First-principles data

tetragonal bismuth oxytelluride (Bi$_2$O$_2$Te) (I4/mmm, tetragonal), (101) surface plane, 11.4 Å film by r2SCAN → surface energy σ 0.44 J/m2
CeRh2P2 (P4/nmm), (100) surface, 6.2 Å film by MS2 (remark: doubtful: it includes the strain energy of another functional's geometry) → surface energy σ 1.41 J/m2
rock-salt InN (Fm-3m), (001) surface, 14.0 Å film by PBEsol → surface energy σ 0.93 J/m2
monoclinic ordered Na$_{0.5}$Li$_{0.5}$SbSe$_2$ (Cm, monoclinic), (010) surface plane, 14.3 Å film by SCAN (remark: doubtful: it includes the strain energy of another functional's geometry) → surface energy σ 0.21 J/m2